Crystal & Symmetry & System & Method & Formation energy [eV] \\
\hline
NiCr$_{4}$InSe$_{8}$ & F$\bar{4}$3m, #216 & neutral missing Cr atom (VCr), 28-atom cell, from the pure elements & SevenNet-l3i5 (machine-learned potential) & 1.76 \\